First-principles data

Pb3SnSeTe2S (C2) was studied in DFT-PBEsol (remark: doubtful: the cells may differ in a second way, such as a distortion that only some of them made, so their differences needn't come from the stated change), where its total energy with respect to the Pmm2 configuration with 46% unlike-atom pairs equals -0.346 meV atom⁻¹.